Computed values

* GeIrMn3 [No. 198], 193Ir Mössbauer spectrum: r2SCAN meta-GGA Mössbauer quadrupole splitting of iridium 1.19 mm/s, principal component of the electric field gradient at the iridium site 6.81 ×10²¹ V/m², asymmetry parameter η of the Ir EFG tensor 0.93
* IrO6PtRb [No. 149], 193Ir Mössbauer spectrum: r2SCAN meta-GGA Mössbauer quadrupole splitting of iridium -6.69 mm/s, principal component of the electric field gradient at the iridium site -43.4 ×10²¹ V/m², asymmetry parameter η of the Ir EFG tensor 0.00
* BaIrNiP2 [No. 119], 193Ir Mössbauer spectrum: r2SCAN meta-GGA Mössbauer quadrupole splitting of iridium 0.22 mm/s, principal component of the electric field gradient at the iridium site 1.44 ×10²¹ V/m², asymmetry parameter η of the Ir EFG tensor 0.00
* Al2Au4Mn [No. 139], 197Au Mössbauer spectrum: r2SCAN meta-GGA Mössbauer quadrupole splitting of gold 1.10 mm/s, principal component of the electric field gradient at the gold site 10.3 ×10²¹ V/m², asymmetry parameter η of the Au EFG tensor 0.24
* CrGa3Ir4 [No. 123], 193Ir Mössbauer spectrum: r2SCAN meta-GGA Mössbauer quadrupole splitting of iridium -0.51 mm/s, principal component of the electric field gradient at the iridium site -3.32 ×10²¹ V/m²
* Cu2Ir2La3Si4 [No. 71], 193Ir Mössbauer spectrum: r2SCAN meta-GGA Mössbauer quadrupole splitting of iridium -0.83 mm/s, principal component of the electric field gradient at the iridium site -5.26 ×10²¹ V/m², asymmetry parameter η of the Ir EFG tensor 0.33
* As3AuCa2Cu4 [No. 115], 197Au Mössbauer spectrum: r2SCAN meta-GGA Mössbauer quadrupole splitting of gold 1.13 mm/s, principal component of the electric field gradient at the gold site 10.7 ×10²¹ V/m², asymmetry parameter η of the Au EFG tensor 0.00
* Al2AuLa8 [No. 12], 197Au Mössbauer spectrum: r2SCAN meta-GGA Mössbauer quadrupole splitting of gold -0.67 mm/s, principal component of the electric field gradient at the gold site -6.00 ×10²¹ V/m², asymmetry parameter η of the Au EFG tensor 0.60
* Au3Cd [No. 221], 197Au Mössbauer spectrum: r2SCAN meta-GGA Mössbauer quadrupole splitting of gold -0.80 mm/s, principal component of the electric field gradient at the gold site -7.55 ×10²¹ V/m², asymmetry parameter η of the Au EFG tensor 0.00
* Au3InPd3 [No. 166], 197Au Mössbauer spectrum: r2SCAN meta-GGA Mössbauer quadrupole splitting of gold 1.86 mm/s, principal component of the electric field gradient at the gold site 17.4 ×10²¹ V/m², asymmetry parameter η of the Au EFG tensor 0.13
* Ir2NbTa [No. 123], 193Ir Mössbauer spectrum: r2SCAN meta-GGA Mössbauer quadrupole splitting of iridium 0.67 mm/s, principal component of the electric field gradient at the iridium site 4.33 ×10²¹ V/m², asymmetry parameter η of the Ir EFG tensor 0.00
* B4Ir3Zr [No. 176], 193Ir Mössbauer spectrum: r2SCAN meta-GGA Mössbauer quadrupole splitting of iridium 1.65 mm/s, principal component of the electric field gradient at the iridium site 10.3 ×10²¹ V/m², asymmetry parameter η of the Ir EFG tensor 0.47